{"formula": "theta-Al₂O₃", "case": "complex formed by an Al vacancy and a Hf atom occupying an Al lattice site, ground-state configuration in each charge state", "xc": "r²SCAN", "remark": "not checked against measurements", "relaxation volume at charge -2, Fermi level at the top of the valence band [Å³]": 4.5, "relaxation volume (charge state -2, electron reservoir at the CBM) [Å³]": -9.8, "change in formation energy per unit tensile biaxial strain in the (001) plane for charge state -2 with the Fermi level at the valence band maximum [meV/%]": 128, "dE_f/dε (uniaxial stress ∥ [100], tensile ε > 0, q = -2, EF = E_VBM) [meV/%]": -131}